HISS run on Mg5Rh6Sn (Cmmm), (010) surface plane, slab thickness = 13.1 Å (remark: doubtful: it includes the strain energy of another functional's geometry) finished: E_surf = 1.79 J/m²
HSE03 run on CoNbTe2 (P3m1) finished: calculated band-gap energy = 0.71 eV
HSE12 run on AlAsO4 (Cmmm), (100) surface plane, slab thickness = 12.0 Å (remark: doubtful: it includes the strain energy of another functional's geometry) finished: E_surf = 2.77 J/m²
rVV10 run on UCo3 (C2/m), Ni substituting for Co (site 1 of 3), 1 in 27 (remark: doubtful: it includes the strain energy of another functional's geometry) finished: substitution energy = -0.05 eV
SG4 run on AsP2Pd3Sr2 (Immm), neutral V(Sr) center (next to 4 As, 2 P and 8 Pd), supercell of 32 atoms finished: electronic DOS in a window of about ±0.4 eV centered on the Fermi energy = 0.443 states/eV per atom
rVV10 run on stibnite Sb2S3 (Pnma), Re substituting for Sb (5-fold site), 1 in 16 finished: total spin moment per cell = 2 μ_B, largest local spin magnetic moment μ_spin = 1.059 μ_B
HSE run on PRuSr (P4/nmm), (100) surface plane, slab thickness = 4.0 Å finished: vacuum work function = 3.67 eV
HSE run on Cd7Se5Te3Zn (P3m1), neutral V(Te) center (site 3 of 3), 48 atoms per supercell, pure elements as reference (remark: doubtful: it includes the strain energy of another functional's geometry) finished: E_form = 2.47 eV
HSE12s run on AuSb (Fm-3m) finished: calculated band-gap energy = 0.00 eV
HSE run on Ga5InP6 (Pmm2), Al(Ga) center (site 1 of 3), with 3.33% aluminum finished: lattice parameter along the a axis = 3.912 angstrom, b = 11.76 angstrom, cell length c = 5.535 angstrom, doped-site bond distance d_avg, averaged over the 4 nearest neighbours = 2.372 angstrom, relative change in mean atomic volume = 0.019 %
GGA-PBEsol run on Co17Mo6Sc (C2) finished: electronic DOS in a window of about ±0.4 eV centered on the Fermi energy = 1.007 states/eV per atom
PET-OMAD-S (machine-learned potential) run on IrTiV2 (Ama2) finished: average volume per atom = 13.8 Å³ per atom
LDA run on SrCaAg (I4mm), (100) surface, 9.5 Å film finished: electronic DOS in a window of about ±0.2 eV centered on the Fermi energy = 0.773 states/eV per atom
PBEsol+DMFT run on AgFe2S3 (P21/c) finished: long-time d-shell moment in the paramagnet (maximum over sites) = 0.795 μ_B, instantaneous d-shell moment (maximum over sites) = 2.023 μ_B, ratio of the quasiparticle effective mass to the band mass = 1.698
HISS run on La4GeAs2 (I-42d), Bi substituting for Ge, 1 in 4 finished: electronic DOS in a window of about ±0.4 eV centered on the Fermi energy = 0.670 states/eV per atom
LDA run on Al5Mn (P21/m), neutral Al(i) center, Al-rich case, periodic cell with 36 atoms (remark: doubtful: it includes the strain energy of another functional's geometry) finished: E_form = 1.07 eV